First-principles data

* carbon in Fd3̄m, Ge-S pair (Ge_C–S_C), charge -1, spin 1/2, about Cs symmetry, nucleus: C with 3 C at 1.50 Å and 1 S at 1.97 Å, with the most spin: PBEsol on HSE06 geometries isotropic ¹³C hyperfine coupling a 154 MHz, axial ¹³C hyperfine coupling b (A∥ = a + 2b) 30.1 MHz, net spin on the atom (in its Voronoi cell) 0.261 electrons
* 4H-carborundum in P6₃mc, B-Be pair (B_C–Be_Si), 4H polytype, charge -2, spin 1/2, on the hexagonal site of Si and the quasi-cubic site of C, about Cs symmetry, nucleus: C with 3 Si at 1.84 Å and 1 Be at 1.85 Å, 3.13 Å from the atom with the most spin: r²SCAN on HSE06 geometries (remark: in a test radical the isotropic part was over 25% off the all-electron value) isotropic ¹³C hyperfine coupling a 16.4 MHz, axial ¹³C hyperfine coupling b (A∥ = a + 2b) 3.03 MHz